Computed values

lutetium oxide in R-3c, No. 167
functional: M06-SX
computed lowest direct band-gap energy E<sub>dir</sub>: 5.872 eV
directional harmonic mean hole mass ⟨1/m<sub>h</sub>*⟩⁻¹: 1.145 m₀
measured: Lu2O3 (Ia-3): band gap 5.5 eV

rhombohedral Lu<sub>6</sub>MoO<sub>12</sub> in R-3, No. 148, under uniaxial strain of -2% in the [0001] direction
functional: rMS-RPBEl
computed lowest direct band-gap energy E<sub>dir</sub>: 2.144 eV

ordered Sn<sub>0.5</sub>Ge<sub>0.5</sub>O in Pc, No. 7, (010)-plane biaxial strain: -0.5%
functional: DD-RSH-CAM
computed lowest direct band-gap energy E<sub>dir</sub>: 3.238 eV
optical transition energy (median): 5.968 eV

C<sub>4</sub>H<sub>5</sub>N<sub>3</sub>O<sub>5</sub> in P-1, No. 2, external pressure of 3 GPa
functional: vdW-DF-cx
computed lowest direct band-gap energy E<sub>dir</sub>: 2.516 eV

aluminum niobate in Cmcm, No. 63, at the lattice parameters of AlVO<sub>4</sub>
functional: DFT-HSE06
computed lowest direct band-gap energy E<sub>dir</sub>: 5.100 eV

ordered MgSb<sub>0.5</sub>As<sub>1.5</sub> in Cmc2<sub>1</sub>, No. 36
functional: DFT-r2SCAN
computed lowest direct band-gap energy E<sub>dir</sub>: 1.010 eV

K<sub>5</sub>CuBi<sub>2</sub> in R-3m, No. 166
functional: sX-LDA
computed lowest direct band-gap energy E<sub>dir</sub>: 0.475 eV

Cs<sub>5</sub>AuAs<sub>2</sub> in R-3m, No. 166
functional: evGW0@PBEsol
computed lowest direct band-gap energy E<sub>dir</sub>: 1.979 eV